First-principles data

A top Zn atom (originally bonded to 4 F and 1 O) carrying 2 CO on fluorinated wurtzite ZnO(10-10) with 11.9 F/nm² (1.34 nm² slab cell) was studied in r2SCAN+rVV10 (remark: a state may be metastable; the surface is metastable, as it has a lower form), where its Zn Bader charge equals 1.36 e, its sum of the Bader charges of the ligands equals 0.17 e, its Δz of the Zn atom (positive outward) equals 1.36 Å, its d_min(Zn–surface) equals 1.94 Å and its number of bonds anchoring the zinc atom to the surface that remain equals 3.